monoclinic (P21/c) HfO2 with Co on 9.38% of the cation sites and compensating vacancies on 4.69% of the O sites, stress-free, one quasi-random Hf29Co3O61 cell by DFT (LDA) (remark: not checked against measurements; the gap is narrow, which makes responses unsure) -> mean optical permittivity 5.17
tetragonal (P42/nmc) ZrO2 with Mg on 3.12% of the cation sites and compensating vacancies on 1.56% of the O sites, clamped to the polar phase's (001) plane at -3% biaxial strain, in its own lowest orientation, one quasi-random Zr31MgO63 cell by DFT-r2SCAN (remark: not checked against measurements) -> mean optical permittivity 5.00
t-HfO₂:Fe (P42/nmc) with 12.5% Fe on the cation sublattice and 3.12% charge-compensating V_O on the O sublattice, fully relaxed, single Hf₂₈Fe₄O₆₂ SQS by DFT-HSE06 (remark: not checked against measurements; the tetragonal cell is distorted, and is tetragonal only on average) -> mean optical permittivity 4.50
t-ZrO₂:Sr (P42/nmc) with 6.25% Sr on the cation sublattice and 3.12% charge-compensating V_O on the O sublattice, coherent with the (001) plane of the polar phase at -2% biaxial strain, in its own most stable orientation, one SQS supercell (Zr₃₀Sr₂O₆₂) by DFT (LDA) (remark: not checked against measurements) -> mean optical permittivity 5.45
monoclinic (P21/c) ZrO₂ with Y on 12.5% and Ti on 6.25% of cation sites and compensating vacancies on 3.12% of O sites, fully relaxed, single Zr₂₆Y₄Ti₂O₆₂ SQS by r2SCAN+rVV10 (remark: not checked against measurements) -> mean optical permittivity 4.79
tetragonal (P42/nmc) ZrO2, clamped to the polar phase's (111) plane at +2% biaxial strain, in its own lowest orientation by r2SCAN+rVV10 (remark: not checked against measurements) -> mean optical permittivity 5.07
monoclinic ZrO₂, space group P21/c, with C substituted on 6.25% of the cation sublattice, fully relaxed, single Zr₃₀C₂O₆₄ SQS by DFT-PBEsol (remark: not checked against measurements) -> mean optical permittivity 5.10
cation-codoped polar orthorhombic ZrO₂ containing Al (6.25% of cation sites) and Ta (6.25% of cation sites), fully relaxed, single Zr₂₈Al₂Ta₂O₆₄ SQS by DFT (LDA) (remark: not checked against measurements) -> mean optical permittivity 5.45
tetragonal (P42/nmc) HfO2 with La on 6.25% of the cation sites, Sc on 6.25% of the cation sites and compensating vacancies on 3.12% of the O sites, stress-free, one quasi-random Hf28La2Sc2O62 cell by r2SCAN+rVV10 (remark: not checked against measurements; the tetragonal cell is distorted, and is tetragonal only on average) -> mean optical permittivity 4.71
tetragonal (P42/nmc) HfO2 with Al on 12.5% of the cation sites and F on 6.25% of the anion sites, stress-free, one quasi-random Hf28Al4O60F4 cell by r2SCAN+rVV10 (remark: not checked against measurements; the tetragonal cell is distorted, and is tetragonal only on average; the cell is held, and may deform if free) -> mean optical permittivity 4.44
tetragonal (P42/nmc) HfO2 with Eu on 6.25% of the cation sites and compensating vacancies on 1.56% of the O sites, stress-free, one quasi-random Hf30Eu2O63 cell by DFT-r2SCAN (remark: not checked against measurements; the tetragonal cell is distorted, and is tetragonal only on average; the cell is held, and may deform if free) -> mean optical permittivity 4.67
tetragonal (P42/nmc) Hf0.5Zr0.5O2 with Mg on 3.12% of the cation sites and compensating vacancies on 1.56% of the O sites, stress-free, one quasi-random Zr16Hf15MgO63 cell by DFT (LDA) (remark: not checked against measurements; the cell is held, and may deform if free) -> mean optical permittivity 5.34
Pca2₁ HfO₂ with 9.38% Si on the cation sites, fully relaxed, single Hf₂₉Si₃O₆₄ SQS by DFT (LDA) (remark: not checked against measurements) -> mean optical permittivity 5.02
cation-codoped polar orthorhombic ZrO₂ containing Ga (6.25% of cation sites) and Ta (6.25% of cation sites), fully relaxed, single Zr₂₈Ga₂Ta₂O₆₄ SQS by DFT-r2SCAN (remark: not checked against measurements) -> mean optical permittivity 5.02
cation-codoped polar orthorhombic ZrO₂ containing Y (12.5% of cation sites) and Ta (12.5% of cation sites), fully relaxed, single Zr₂₄Y₄Ta₄O₆₄ SQS by DFT-r2SCAN (remark: not checked against measurements) -> mean optical permittivity 4.99
tungsten-doped tetragonal HfO₂ (P42/nmc), 12.5% of cation sites occupied by W, with compensating vacancies on 6.25% of cation sites, fully relaxed, single Hf₂₆W₄O₆₄ SQS by DFT-HSE06 (remark: not checked against measurements; the tetragonal cell is distorted, and is tetragonal only on average) -> mean optical permittivity 4.51
tetragonal (P42/nmc) HfO₂ co-doped with 3.12 at.% La and 3.12 at.% Nb (cation basis), fully relaxed, single Hf₃₀LaNbO₆₄ SQS by DFT-r2SCAN (remark: not checked against measurements; the tetragonal cell is distorted, and is tetragonal only on average) -> mean optical permittivity 4.72
tetragonal (P42/nmc) ZrO₂ co-doped with Y on 6.25% and Ti on 3.12% of the cation sites, with compensating vacancies on 1.56% of the O sites, fully relaxed, single Zr₂₉Y₂TiO₆₃ SQS by DFT-PBEsol (remark: not checked against measurements) -> mean optical permittivity 5.53
t-ZrO₂:Sc (P42/nmc) with 6.25% Sc on the cation sublattice and 1.56% charge-compensating V_O on the O sublattice, coherent with the (111) plane of the polar phase at +2% biaxial strain, in its own most stable orientation, one SQS supercell (Zr₃₀Sc₂O₆₃) by DFT (LDA) (remark: not checked against measurements; the tetragonal cell is distorted, and is tetragonal only on average) -> mean optical permittivity 5.44
Al,F-codoped t-ZrO₂ (P42/nmc) with 3.12% Al on the cation sublattice and 1.56% F on the anion sublattice, fully relaxed, single Zr₃₁AlO₆₃F SQS by DFT-HSE06 (remark: not checked against measurements) -> mean optical permittivity 4.66
polar Pca2₁ phase of ZrO₂ with 12.5 cat.% La and F on 6.25% of anion sites, fully relaxed, single Zr₂₈La₄O₆₀F₄ SQS by DFT-r2SCAN (remark: not checked against measurements) -> mean optical permittivity 4.80
t-HfO₂:Ba (P42/nmc) with 3.12% Ba on the cation sublattice and 1.56% charge-compensating V_O on the O sublattice, coherent with the (111) plane of the polar phase at -2% biaxial strain, in its own most stable orientation, one SQS supercell (Hf₃₁BaO₆₃) by DFT-r2SCAN (remark: not checked against measurements; the tetragonal cell is distorted, and is tetragonal only on average) -> mean optical permittivity 4.69
t-HfO₂:Pr (P42/nmc) with 6.25% Pr on the cation sublattice and 1.56% charge-compensating V_O on the O sublattice, fully relaxed, single Hf₃₀Pr₂O₆₃ SQS by DFT-HSE06 (remark: not checked against measurements; the tetragonal cell is distorted, and is tetragonal only on average; the cell is held, and may deform if free) -> mean optical permittivity 4.38
cation-codoped polar orthorhombic ZrO₂ containing Y (3.12% of cation sites) and Ta (3.12% of cation sites), fully relaxed, single Zr₃₀YTaO₆₄ SQS by DFT-HSE06 (remark: not checked against measurements) -> mean optical permittivity 4.68